First-principles data

formula	symmetry	system	functional	remark	result
RbMgCrBr6 (11-20) surface	P312	6.6 Å thin film	HSE06	-	E_surf 0.16 J/m^2
Mg6SiO8	Fm-3m	Sb substituting for Mg, 1 in 12	LDA	doubtful: it includes the strain energy of another functional's geometry	substitution energy E_sub 8.70 eV
Ca2La3Sn3	P6_3/mcm	neutral calcium monovacancy (V_Ca), 32-atom supercell, referenced to the pure elements	r²SCAN+rVV10	-	defect formation enthalpy ΔHf 1.72 eV
MgZr9In2	P4/mmm	aluminum substitutional on magnesium (Al_Mg), 1 out of 4	HSE06	-	density of states within about 0.4 eV of the Fermi energy 0.710 states/eV per atom
AgHg2BSe4	I-4	magnesium substitutional on silver (Mg_Ag), 1 out of 4	HSE06	-	calculated maximum gap around the Fermi energy 0.541 eV; calculated HOMO-LUMO gap 0.000 eV
CaTl2I4	C2/m	-	optB88-vdW	-	hole conductivity effective mass (directional harmonic mean) 0.503 mₑ
Pd3NiSb8	R-3	-	PBEsol	-	density of states within about 0.4 eV of the Fermi energy 0.357 states/eV per atom
Nb3WMo6 (1 0 0) surface	P2_1/m	15.0 Å thin film	optB88-vdW	doubtful: it includes the strain energy of another functional's geometry	E_surf 3.20 J/m^2
BaCa2Mg2Sn2	R-3m	-	mTASK	-	density of states within about 0.4 eV of the Fermi energy 0.113 states/eV per atom
CsAuTeSe2	C2/c	neutral tellurium monovacancy (V_Te), 30 atoms/cell	r2SCAN	-	mean radial displacement of the defect's first coordination shell (positive outward) -0.809 Å; max. displacement of host atoms 0.868 Å
Y3IrCu2Al3	P-62m	-	SevenNet-0 (machine-learned potential)	-	compression modulus 88 GPa
CaCrF6	R-3	neutral fluorine monovacancy (V_F), 32 atoms/cell	LC-ωPBE	-	calculated HOMO-LUMO gap 6.890 eV; total magnetic moment per cell 9 μ_B; maximum local spin moment 2.466 μ_B